| formula | symmetry | system | functional | result | lab value |
|---|---|---|---|---|---|
| NaMgHg2 | Fm-3m | - | r2SCAN meta-GGA | formation energy per atom -0.2 eV/atom | - |
| Sr₂Sb | I4/mmm | - | rev-vdW-DF2 | magnetic moment per atom 0.0 μ_B/atom | - |
| Rb2ZrO3 | C2/m | - | r²SCAN, averaged at 300 K | average hole effective mass 2.02 mₑ | - |
| SrMgH₄ | Cmc2₁ | - | r²SCAN+rVV10 | D_calc 2.62 g cm⁻³; energy above the convex hull of competing phases -4 meV atom⁻¹; cohesive energy Ec 2.69 eV/atom | - |
| ZnGaAlSe₄ | I4̄ | - | r²SCAN+rVV10 | volume per atom 24 Å³ per atom | - |
| Cu₂HgIn₃ | Pmma | - | r2SCAN meta-GGA | volume per atom 21 Å³ per atom | - |
| CsGeIBr₂ | P3₁ | - | HSE06 hybrid DFT | theoretical lowest direct bandgap 1.56 eV; theoretical band gap including spin-orbit coupling 1.50 eV | - |
| CuCdSeI | P3̄m1 | - | r²SCAN+D4 | formation energy per atom -0.4 eV/atom | - |
| BaLa₂PdO₅ | P4/mbm | - | HSE06 hybrid DFT | theoretical lowest direct bandgap 4.30 eV | - |
| Ti₂PNCl₂ | P3̄m1 | - | r²SCAN, for the best-conducting or the mean polarisation | first plasmon energy Ep (best-conducting or mean polarisation) 9.97 eV | - |
| Sr₂H₂ICl | P4mm | gap: HSE06, wavelength: 1064, thickness: 500 | r²SCAN with independent particles and HSE06's gap | high-frequency dielectric constant ε∞ in the independent-particle approximation 3.59 | - |
| Y₃Au₃Bi₂Sb₂ | I2₁3 | - | a learned potential, at 300 K with vibrations, on a structure that the potential relaxed and DFT didn't | volume at room temperature from a machine-learned potential including vibrational effects 24.45 Å³ per atom | - |
| Ba4InSn3 | Pmm2 | - | r2SCAN meta-GGA | magnetic moment per atom 0.0 μ_B/atom | - |
| Cs₂PbBi₂Te₅ | R3m | - | r²SCAN, of the electrons alone, at long wavelengths | birefringence 1.061; optical refractive index 3.356 | - |
| BN | F-43m | - | HSE06 hybrid DFT | theoretical band gap 5.8 eV | band gap = 6.4 eV (zincblende, 300 K) |
| CuAl₂Ge₂As₅ | C2 | - | r²SCAN+rVV10 | volume per atom 22 Å³ per atom | - |
| Y(OH)₂Br | P2₁/m | - | optB86b-vdW | magnetic moment per atom 0.0 μ_B/atom | - |
| La3Ge2Cl | Immm | - | r2SCAN meta-GGA | volume per atom 30 Å³ per atom | - |
| Bi₂TeO₄Br₂ | I4/mmm | - | HSE06 hybrid DFT | theoretical lowest direct bandgap 2.82 eV | - |
| neighborite (sodium magnesium trifluoride) | - | - | HSE06 hybrid DFT | theoretical lowest direct bandgap 9.51 eV | - |
| Bi₂SnTe₂F | P3̄m1 | - | r2SCAN meta-GGA | volume per atom 32 Å³ per atom | - |
| InGaO₃ II | - | - | HSE06 hybrid DFT | theoretical band gap 3.3 eV | InGaO3 (β-Ga2O3 type, C2/m): band gap = 3.3 eV (approximate) |
| CaCo₂O₄ | P2/m | - | r²SCAN+U | D_calc 4.96 g cm⁻³; energy above the convex hull of competing phases 76 meV atom⁻¹ | - |
| HgPdF₆ | R3̄ | - | r²SCAN+rVV10 | pressure coefficient of the mean refractive index 7.96 10⁻³ per GPa; stress-optical constant C_max 81.98 per TPa; maximum acousto-optic figure of merit M2 for longitudinal waves 16.23 10⁻¹⁵ s³/kg; largest Brillouin scattering figure of merit n⁷p²/ρv 235 10⁻⁹ m² s/kg | - |